DFT results

ωB97M-V//ωB97X-D3(BJ) run on gaseous Fe(C4H6)(CO)2, name: (butadiene)dicarbonyliron (remark: not checked against measurements; a ground state's spin is unsure) finished: vertical ionisation energy (VIE) = 7.39 eV, adiabatic IE = 6.71 eV, EA_ad = 1.46 eV